According to HSE, tetragonal ZnMn2WN4 (space group I-42m) has a mean atomic volume of 13 Å³ per atom. At the r2SCAN+U level, orthorhombic NiPdO2 (space group Pmmm) shows a mean atomic volume of 11 Å³ per atom. According to r2SCAN, of the electrons alone, at long wavelengths, triclinic Hf3ZrO8 (space group P1) has a birefringence Δn of 0.056 and a refr. index of 2.188. According to Boltzmann equation in PET-MAD, on a structure that the potential relaxed and DFT didn't, orthorhombic Li2GeO3 (lithium metagermanate) (space group Cmc21) (temperature: 300) has a coherence fraction κC/κL at 300 K (MLIP, BTE) of 2.31 %, a fractional four-phonon scattering rate Γ4/Γ_tot of heat-carrying phonons at 300 K from the Boltzmann transport equation (BTE) using an ML interatomic potential of 5.2 %, a phonon mean free path at 50% cumulative lattice thermal conductivity at 300 K (BTE, machine-learning potential) of 45.3 nm, a BTE-calculated a-axis lattice thermal conductivity κL at T = 300 K using a machine learning potential (MLP) of 9.70 W/m·K, a b-axis lattice thermal conductivity at 300 K (machine-learned interatomic potential, phonon BTE) of 12.64 W/m·K and a lattice thermal conductivity along [001] at 300 K obtained by solving the BTE with MLIP force constants of 17.28 W/m·K. According to r²SCAN, orthorhombic Hf4Ta3Mo4Os (space group Amm2) has a crystal density of 13.73 g/cm³, an energy relative to the most stable decomposition products of 19 meV per atom, a cohesive energy of the solid of 6.90 eV atom⁻¹ and a density of states at the Fermi level of 0.45 per eV per atom. At the r²SCAN level, monoclinic Ag2Be6GaAlO10 (space group Pm) shows a net spin moment of 0.0 Bohr magnetons per atom. According to r2SCAN+rVV10, TlPF6 (space group R-3m) has an E_form of -2.7 eV atom⁻¹. According to r2SCAN with the gap of G₀W₀@r2SCAN, with independent particles, rhombohedral GaAl(BO3)2 (space group R-3) (gap: G0W0) has a largest principal refractive index in the long-wavelength limit of 1.73 and an effective single-oscillator energy of 15.3 eV. According to DD-r2SCANH with spin-orbit coupling, trigonal CaAs2O6 (space group P-31m) has a computed bandgap energy of 7.4 eV. According to r²SCAN, trigonal Zr2NH2 (space group P-3m1) has a modulus of rigidity of 86 GPa and an elastic modulus (E) of 223 GPa. At the r²SCAN level, KUS2 (space group R-3m) (remark: the magnetic order is undecided) shows a highest magnetic moment on any atom of 2.56 μB, a magnetic polarization J of 0.32 T and a lowest energy among non-FM spin configurations, referenced to FM of 1 meV per magnetic atom. According to r²SCAN, monoclinic Sc4SeS4 (space group C2/m) has a modulus of rigidity of 49 GPa and an elastic modulus (E) of 120 GPa. At the r2SCAN+rVV10 level, rhombohedral KAg3Sn4Ge3Si3As12 (space group R3) shows a modulus of rigidity of 24 GPa and an elastic modulus (E) of 61 GPa. At the GGA-PBEsol level, a (01-15)-oriented surface of rhombohedral TiTaRe2 (space group R-3m) shows a WF of 4.5 eV. At the phonons alone in r2SCAN, at 300 K level, rhombohedral Mg10N (space group R-3m) shows an electron mean free path λ at 300 K (r2SCAN) of 18.6 nm. At the HSE06+D3 level, rhombohedral Bi2Te2Se (space group R-3m) shows a net spin moment of 0.0 Bohr magnetons per atom.